First-principles data

* C$_4$H$_8$N$_2$Se$_4$ in C2/m: r2SCAN+D3(BJ) calculated smallest direct gap 0.635 eV
* Co1 Ni2 Si4 in R$\bar{3}$m, with the lattice vectors of PtNi$_2$Si$_4$: r²SCAN mean distance to the closest neighbouring atom 2.347 Å, Co-site bond length averaged over the 8 nearest neighbours 2.394 Å
* indium selenide bromide (InSeBr) in P3m1: rev-vdW-DF2 calculated smallest direct gap 1.466 eV
* Au6 Ge1 Rb2 Sn1 in R3m: SevenNet-0 (machine-learned potential) mean atomic volume 27.6 Å^3/atom
* Ga4SbAs3 in Cm: r2SCAN+SOC enthalpy of formation -0.36 eV per atom
* C$_4$H$_4$Cl$_2$ in P$\bar{1}$: r2SCAN+D3(BJ) calculated band gap 2.74 eV
* Y2ZnN in Cmcm: r²SCAN enthalpy of formation -1.13 eV per atom
* Zr2VCr2N5 in R3m: GGA-PBEsol mean atomic volume 9.8 Å^3/atom